Simulation summary

Crystal & Symmetry & System & Functional & Remark & Formation energy relative to that of off-center Cl on Cu's site [eV] \\
\hline
intermetallic Cu$_2$Al$_3$ & P-3m1 & rearranged defect that replaces one Cu with Cl & RPBE & not checked against measurements & -0.23 \\